First-principles data

The Hᵢ–C_O complex in bixbyite In₂O₃ (spin magnetic moments of 1 and 0 μB in charge states +2 and +1, respectively) was studied in DD-r2SCAN (remark: it has rearranged away from the named sites; one charge is never the lowest (negative U); a lower electronic state was found; the host also self-traps holes; such values missed their lab check), where its emission bandwidth at 0 K for hole capture by a center of charge +1 equals 0.46 eV. Within HSE06 on r2SCAN geometries, an O atom (bonded to 1 In and 2 Zn; to 2 In and 2 Zn without the defect; 1.84 Å from the defect) at interstitial H (charge +1; as a hydroxyl; nearest metals Zn at 2.4 Å, Zn at 2.4 Å, Zn at 2.6 Å, Zn at 2.6 Å and In at 2.6 Å) in a-In-Zn-O (cation ratio In:Zn = 1:3) (remark: such values missed their lab check; a learned potential made the glass) is found to have a C_Q (e²qQ/h) of ¹⁷O of 3.32 MHz. the oxidative addition of H₂O to Ir(hfac)(CO)₂ in the gas phase, giving IrH(hfac)(OH)(CO)₂ (hfac: hexafluoroacetylacetonate) was studied in PW6B95-D3(BJ)//ωB97X-D3(BJ) (remark: the same calculation in ωB97M-V missed its lab check on activation energies), where its enthalpy of activation at 298 K (singlet pathway, from separated reactants) equals 163.0 kJ/mol. An O atom (bonded to 1 In and 2 Zn; 3.28 Å from the defect) at an O vacancy (charge 0; the missing O was bonded to 1 Ga and 3 Zn; nearest metals Ga at 1.6 Å, Zn at 1.7 Å, Zn at 1.9 Å, Zn at 2.4 Å and Zn at 3.4 Å) in a-InGaZnO (In:Ga:Zn = 2:1:3) was studied in r²SCAN (remark: such values missed their lab check; a learned potential made the glass), where its C_Q (e²qQ/h) of ¹⁷O equals 5.81 MHz and its EFG asymmetry parameter η equals 0.36. Within rev-vdW-DF2, the reaction AlCl* → Al* + Cl* on Al/Rh-terminated RhAl(110) precovered with 8.9 O per nm² (in-plane cell area 1.01 nm²) (remark: this method missed its lab check on clean surfaces' barriers; the surface itself rearranges; the layer rearranges into a higher form than its reference, and a lower one may exist; the saddle has no imaginary mode on a rigid slab; may include a further rebuilding of the surface) is found to have an activation barrier relative to the adsorbed reactant of 1.45 eV. Within HSE06-D3(BJ)//r2SCAN+rVV10 with a ωB97M-V cluster correction, the reaction N-GaEt2* + NH3 + NH3 → N-GaEt(NH2)* + C2H6 + NH3 (co-reactant's ligand exchange; following N-H* + GaEt3 → N-GaEt2* + C2H6; the grafted Ga is bonded to one N and one NH2 of the surface) on NH₂/NH-terminated β-Si₃N₄(0001) (6.0 and 6.0 nm⁻², respectively) (in-plane supercell area of 1.50 nm²) (remark: not checked against measurements; other bonds change too) is found to have a ΔE from infinitely separated reactants to infinitely separated products of -0.38 eV and an E_des (both gaseous products) of 0.36 eV. subsurface H interstitial at the Si-terminated TaSi₂(101̄2) surface (weakest-bound H at 9.8 atoms/nm² (10/cell), most stable subsurface site at depth ≤ 2.15 Å, others still adsorbed) was studied in RPBE on rescaled rev-vdW-DF2 geometries (remark: the same calculation in rev-vdW-DF2 missed its lab check on pure metals; metastable, as a structure with another adatom moved lies lower; reference state: metastable, as a structure with another adatom moved lies lower), where its energy relative to the adsorbed state H* equals 0.95 eV. the reaction BH3* → BH2* + H* on Rh(111) precovered with 11.9 F per nm² (1.01 nm² cell) was studied in harmonic transition-state theory on RPBE//rev-vdW-DF2, where its log10 of the forward rate coefficient in s⁻¹ at 200 °C equals 10.0, its log10 of the forward rate coefficient in s⁻¹ at 300 °C equals 10.6, its log10 of the forward rate coefficient in s⁻¹ at 400 °C equals 11.0 and its log10 of the backward rate constant in site⁻¹ s⁻¹ at 300 °C and unit coverages equals 12.5. Within BEEF-vdW on rev-vdW-DF2 geometries, an ordered monolayer of the alkyne C12H5F17 (R-C≡CH → RCC* + ½ H2, R = 1H,1H,2H,2H-perfluorodecyl) on pristine (100) facet of Cu (packing density 2.63 molecules/nm², 1 per supercell) (remark: not checked against measurements) is found to have a grafting energy per molecule from the vapour onto the ungrafted surface (favourable when negative) of -1.44 eV and a bare-surface work function Φ0 of 4.73 eV. Within HSE, substitutional Br on the As site in zinc-blende boron arsenide (with the pure elements as reservoirs) (remark: not checked against measurements) is found to have an energetically most favorable charge state, Fermi level halfway between VBM and CBM of 1 e, a defect formation energy at the valence band maximum (q = +2) of 3.42 eV and a defect formation energy at the valence band maximum (q = +1) of 4.05 eV. The point defect Mn_Al in ordered In₀.₅Al₀.₅P (P4̄m2) was studied in r²SCAN, where its unpaired electron count at charge +1 equals 3, its unpaired electron count at charge 0 equals 4, its unpaired electron count at charge -1 equals 5, its Mn local moment for q = +1 (PAW sphere) equals 3.56 μB, its Mn local moment for q = 0 (PAW sphere) equals 3.79 μB and its Mn local moment for q = -1 (PAW sphere) equals 4.20 μB. Within DD-PBE0 on HSE06 geometries, the Ta_Zr–N_O complex in monoclinic ZrO₂ (P2₁/c) (charge -1, spin 1/2, on the O site with 4 Zr at a mean 2.21 Å, about C1 symmetry, nucleus: Zr with 6 O at 2.07 to 2.32 Å and 1 N at 2.19 Å, 3.26 Å from the atom with the most spin) (remark: hardly checked against measurements for such a metal; the isotropic part lacks core polarization) is found to have a ⁹¹Zr dipolar hyperfine term T (A∥ = a_iso + 2T) of 2.25 MHz. Within ωB97M-V/SMD//B3LYP-D4, the second intermediate in the aqueous cleavage of the Ge-N bond of GeF3-NH2 (a cluster model of the oxidised surface of a nitride of Ge) by HF2⁻ (3 further explicit waters, etchant at 1 mol/L, associative path; at this point: adduct) is found to have a Wiberg bond order (WBO) of the germanium–nitrogen bond to the leaving group of 0.73, an IAO atomic charge at the Ge centre of 1.82 e, a q_IAO(leaving N) of -0.91 e and a Wiberg bond order of the new Ge–O bond of 0.73. Within r2SCAN+rVV10, the band of the Si-H stretch of SiH bonded to three Si (4 modes per cell) beside the reacting site before the step GeCl4(g) → GeCl3* + Cl* (at two bonded surface atoms (bare Si and bare Si)) on otherwise hydrogen-terminated Si(110) surface (in-plane cell area of 1.3 nm²) is found to have an average length of the stretching bonds of 1.495 Å and an axial component of the bond's Cartesian interatomic force constant of 15.8 eV/Å². Within r2SCAN+rVV10, the band of the symmetric N-C stretch of CH3 bonded to N (mixed with the N-N stretch of NH bonded to Hf and N; one mode per cell) at the reacting site after the step O-HfCl3* + Me2NNH2 → O-HfCl2(NHNMe2)* + HCl (earlier: HfCl4 binds at O-H and loses Cl as HCl) on SiO₂(101) (α-cristobalite, 4.9 single silanols/nm²) (in-plane cell area of 1.6 nm²) (remark: such values missed their lab check in r2SCAN+rVV10; the product may have lower forms) is found to have a harmonic normal-mode frequency of 828 cm⁻¹ and a harmonic frequency ω of the deuterated analog (D for H) of 761 cm⁻¹. A C atom (bonded to 3 H and N; one of 2 alike) of intact adsorbed SiMe3(NMe2) on clean InP(110) (surface coverage 0.68 nm⁻²) was studied in PBEsol ΔSCF on r2SCAN+rVV10 geometries (remark: its lab check passed, but had no case like this), where its C 1s BE (vs. E_vac of the adsorbate-free surface, one-point calibration to experiment) equals 290.47 eV.